monoclinic hafnium oxide (P2₁/c), Ir_Hf defect, μ_tot(q = -1) = 0 μB, μ_tot(q = -2) = 1 μB / r2SCAN (remark: a lower electronic state was found; one charge is never the lowest (negative U); the carrier changes its orbital on the way; one vibration describes it poorly; the host also self-traps holes; from an extrapolated curve; such barriers missed their lab check, and real ones can be far lower) / classical capture barrier from the configuration-coordinate curves (hole capture at charge -2) 0.13 eV / Marcus capture barrier (hole capture at charge -2) 0.23 eV